Crystal	System	Theory	Mean distance to the nearest neighbour [Å]	Height between the outermost atoms [Å]	Shortest distance from Cu to its first shell of neighbours [Å]	Longest distance from Cu to its first shell of neighbours [Å]
CuSnO2	sheet, -0.75% biaxial strain in its plane	DFT-PBEsol	1.990	1.560	1.910	1.910